KYTe2 (R-3m, No. 166) | HSE | theoretical band-gap energy 2.0 eV
In3Al6BC2 (C2/m, No. 12) | LDA (remark: doubtful: it includes the strain energy of another functional's geometry) | formation energy referenced to the R-3m phases of InAl2C and InAl2B 1.477 meV/atom